DFT results

Formula & Space group & Theory & Result \\
\hline
Tb3Rh3Ga8 & Immm, #71 & r2SCAN & formation energy -0.80 eV/atom \\
Rb2GaNp3O12 & C2/m & r2SCAN+U & volume 17.1 Å³/atom \\
antifluorite K2O & Fm-3m, #225 & r2SCAN & bulk over shear modulus 2.19; longitudinal sound speed 4.64 km/s; transverse sound speed 2.47 km/s; mean sound speed 2.76 km/s; Debye temperature 296 K; minimum lattice thermal conductivity 0.69 W/(m K) \\
La3Rh8Sn & R3m, #160 & r2SCAN & nearest neighbours (Rh–Rh) 2.64 Å; nearest neighbours (Rh–Sn) 3.03 Å; nearest neighbours (La–Rh) 3.07 Å \\
Y2Fe2Ge2C & C2/m, #12 & r2SCAN & nearest neighbours (Fe–C) 1.81 Å; nearest neighbours (Fe–Ge) 2.39 Å; nearest neighbours (Y–C) 2.59 Å \\
CoAu3Al6 & P3m1, #156 & r2SCAN & bulk modulus 129 GPa \\
Ba8PdBi5 & I-4, #82 & r2SCAN+rVV10 & states at the Fermi level per eV per atom of its element (Ba 5d) 0.29; states at the Fermi level per eV per atom of its element (Pd 4d) 0.11; states at the Fermi level per eV per atom of its element (Bi 6s) 0.006; states at the Fermi level per eV per atom of its element (Bi 6p) 1.53 \\
Sr2Pb2CuFeO6 & Pnc2, #30 & r2SCAN+U & theoretical band gap 1.58 eV \\